| crystal | space group | functional | result |
|---|---|---|---|
| Bi3SbS6 | Pm | r²SCAN+rVV10 | static permittivity that screens a point charge 69.9 |
| marcasite LiO2 | Pnnm | DFT (r2SCAN) | largest atomic moment 0.27 μB; magnetisation 0.00 T; lead of parallel spins over the best other order -20 meV per magnetic atom |